Calculated properties

[HSE06] amorphous InGaZnO4 of low density (5.24 g/cm³), O vacancy (charge +1; the missing O was bonded to 1 In, 1 Ga and 2 Zn; nearest metals In at 1.9 Å, Zn at 2.3 Å, Zn at 2.4 Å, Ga at 2.7 Å and Zn at 3.6 Å) (remark: not checked against measurements; a learned potential made the glass): relative energy referenced to the average of the two adjacent charge states (if positive, not stable at any Fermi level) = 0.46 eV